Simulation summary

* Zn2GeSe4 (space group I-4): r2SCAN+rVV10 volume 23.4 Å³ per atom
* RhInSb (1 1 1) surface (space group Cmce): DFT (r2SCAN) adsorption energy of whole H2O in r2SCAN -0.49 eV